Calculated properties

| crystal | symmetry | case | method | average surface formation energy [J m⁻²] | energy of occupied surface states above the valence band maximum [eV] | empty surface state depth below E_C [eV] | mean tensile surface stress τ (in-plane average) [N/m] |
|---|---|---|---|---|---|---|---|
| Sr2MnZrO6 | Fm-3m | (311) surface, ending in SrO (out of SrO3) over Mn and, on the other side, ending in 2 O (out of SrO3) over Zr | r2SCAN+U | 1.71 | 0.56 | 0.47 | -0.1 |